Within Boltzmann equation in r2SCAN+rVV10, Ag1 Hg2 In1 Te4 (I-42m) is found to have a share of the lattice thermal conductivity that is tunnelling between modes at 300 K by the Boltzmann equation in r2SCAN of 12.47 % and a mean width of the phonons, as a share of their frequency, at 300 K by the Boltzmann equation in r2SCAN of 5.64 %.
Within Boltzmann equation in r2SCAN, B20 osmium monosilicide is found to have a share of the lattice thermal conductivity that is tunnelling between modes at 300 K by the Boltzmann equation in r2SCAN of 0.46 %, a ratio of the best direction's lattice thermal conductivity to the worst's at 300 K by the Boltzmann equation in r2SCAN of 1.00, a lattice thermal conductivity in its worst direction at 300 K by the Boltzmann equation in r2SCAN of 18.08 W/(m K), a mean width of the phonons, as a share of their frequency, at 300 K by the Boltzmann equation in r2SCAN of 0.48 %, a mean lattice thermal conductivity at 300 K by the Boltzmann equation in r2SCAN of 18.08 W/(m K) and a mean lattice thermal conductivity in r2SCAN at 300 K in grains of 50 nm of 8.5 W/(m K).
B1 Cu1 S2 (I-42d) was studied in Boltzmann equation in r2SCAN, where its share of the lattice thermal conductivity that is tunnelling between modes at 300 K by the Boltzmann equation in r2SCAN equals 1.93 %, its ratio of the best direction's lattice thermal conductivity to the worst's at 300 K by the Boltzmann equation in r2SCAN equals 1.16, its lattice thermal conductivity in r2SCAN at 300 K in the worst direction equals 10.99 W/(m K), its mean width of the phonons, as a share of their frequency, at 300 K by the Boltzmann equation in r2SCAN equals 1.60 % and its mean lattice thermal conductivity at 300 K by the Boltzmann equation in r2SCAN equals 11.60 W/(m K).
Within Boltzmann equation in r2SCAN, MgHgZn2Se4 (I-42m) is found to have a share of the lattice thermal conductivity that is tunnelling between modes at 300 K by the Boltzmann equation in r2SCAN of 3.66 %, a ratio of the best direction's lattice thermal conductivity to the worst's at 300 K by the Boltzmann equation in r2SCAN of 1.21, a lattice thermal conductivity in r2SCAN at 300 K in the worst direction of 2.36 W/(m K), a mean width of the phonons, as a share of their frequency, at 300 K by the Boltzmann equation in r2SCAN of 2.17 % and a mean lattice thermal conductivity at 300 K by the Boltzmann equation in r2SCAN of 2.69 W/(m K).